Compound; Space group; Method; Density of states within about 0.2 eV of the Fermi energy [states/eV per atom]
Ti₂Mo₃; C2/m; DFT (PBE); 1.022